r²SCAN predicts that H interstitial migration in Ir (iridium) (space group Fm-3m) (remark: this method missed its lab check on activation energies) has an activation barrier for 3D migration neglecting zero-point vibrational energy of 0.32 eV and a zero-point-corrected energy barrier to three-dimensional migration of 0.45 eV. PBEsol on rescaled r²SCAN geometries predicts that Br interstitial migration in Ru (ruthenium) (space group P6$_3$/mmc) (remark: not checked against measurements; the small cell strains the interstitial, raising its energy; the small cell strains the saddle, raising its energy) has an activation barrier for 3D migration neglecting zero-point vibrational energy of 0.97 eV and a migration energy E$_m$ for three-dimensional diffusion including r2SCAN ZPE of 0.94 eV.